First-principles data

[PBEsol] triclinic intermetallic Ag5In2Sn2 (010) surface [P-1], thickness t = 15.2 Å: E_surf = 0.7 J/m2
[rev-vdW-DF2] monoclinic indium gallium aluminum antimonide (InGa4AlSb6) [Cm]: calculated E_LUMO − E_HOMO = 0.070 eV
[HSE06] tetragonal intermetallic WRhPt14 [P4/mmm], neutral W-on-Pt antisite defect (site 4 of 5), 32 atoms per supercell, pure elements as reference (remark: doubtful: it includes the strain energy of another functional's geometry): E_form = -1.6 eV
[PBEsol] orthorhombic vanadium manganese silicide (V5Mn6Si) [Cmmm], (010) facet, thickness t = 12.0 Å (remark: doubtful): DOS within ~0.2 eV of E_F = 0.789 states/eV per atom, spin polarization ratio near the Fermi energy = -7.48 %, max. atomic spin moment m_s = 1.255 μB
[HSE06] trigonal vanadium molybdenum nitride (V3Mo5N8) [P-3m1], Cl replacing N (next to 3 Mo and 3 V), substituted fraction x = 1/16: ΔE_sub = 2.4 eV
[r2SCAN+SOC] orthorhombic palladium indium germanide (Pd5In2Ge) [Pbam], (100) facet, thickness t = 11.2 Å: DOS within ~0.2 eV of E_F = 0.354 states/eV per atom
[EV93] orthorhombic zirconium copper silicide (Zr2CuSi4) [Cmcm], (001) facet, thickness t = 5.5 Å: electron work function = 3.9 eV
[PET-OMAD-S (machine-learned potential)] tetragonal intermetallic Sc3Rh2Ag [P4/mmm], neutral Rh vacancy, 24 atoms per supercell, pure elements as reference: E_form = 2.4 eV
[PBEsol] Zr2TiSnO8 [Pmma]: formation energy from the elements = -2.9 eV atom⁻¹
[rVV10] InPbClI2 [Cmcm], sheet, 3 layers: valence band maximum below the vacuum level = 5.5 eV
[HSE06] monoclinic NaO2Cl (100) surface [C2/c], thickness t = 14.5 Å: E_surf = 0.2 J/m2
[vdW-DF2] orthorhombic intermetallic Ta2NbW6Al3 [Immm]: DOS within ~0.4 eV of E_F = 0.901 states/eV per atom